Calculated properties

Q: What does MACE-MPA-0 (machine-learned potential) give for Nb2WCN2 [P3m1]?
A: The mean atomic volume is 10.7 Å3/atom.

Task: estimate the r2SCAN+D3(BJ) result for InAl2SbAs2 [#44].
Answer: theoretical band gap 0.89 eV

Q: What does PET-OMat-S (machine-learned potential) give for a (110)-oriented CsCl-type LiPd surface (4.2 Å thick film)?
A: The surface energy is 0.95 J/m^2.

Q: What does HSE06@PBE give for a (001)-oriented ordered Rb0.5Li0.5F surface [#15] (11.6 Å thick film)?
A: The theoretical minimum direct band gap is 7.087 eV.

Task: estimate the DFT (LDA) result for the (110) surface of In2Si2O7 [C2/m] (10.3 Å film).
Answer: E_vac − E_CBM 5.23 eV

Q: What does DFT (r2SCAN) give for the (100) surface of NbVO5 [Pmn21] (5.6 Å film) (remark: doubtful: it includes the strain energy of another functional's geometry)?
A: The surface energy is 0.55 J/m^2.

Task: estimate the revPBE+D3(BJ) result for Ag [Fm-3m].
Answer: average electron speed at the Fermi level 14.38 10⁵ m/s

Task: estimate the hybrid DFT (HSE06) result for Sn substituting for Al (site 1 of 2) in InAl2As3 [P3m1] (under -1% of biaxial strain in the (0001) plane ({111} on the underlying cubic axes), 1 in 8).
Answer: theoretical widest band gap in the vicinity of the Fermi level 0.907 eV and theoretical occupied-unoccupied gap 0.000 eV